Calculated properties

At the ωB97X-D3(BJ) level, gaseous Zn(Me-amd) (name: (N,N'-dimethylacetamidinato)zinc) shows a shortest Zn-N distance (center to ligand) of 2.064 Å, a longest Zn-N distance (center to ligand) of 2.069 Å and a N-Zn-N angle of 65 degrees.